Simulation summary

Ge-Si oxidation in Ge(OH)<sub>3</sub>-SiH<sub>3</sub> (cluster model for SiGe) by peroxyethanoic acid with added HF, aqueous (3 additional explicit water molecules, 1 M preassociated etchant, stepwise oxidation) was studied in ωB97M-V/C-PCM//B3LYP-D4 (remark: this method missed its lab check), where its Gibbs energy of the ninth transition state relative to the separated reactants (Ge-O forms, O-O breaks and 3 H transfers, 25 °C) equals 28.8 kJ/mol and its ΔG<sub>PC</sub> relative to isolated reactants (T = 25 °C) equals -457.3 kJ/mol.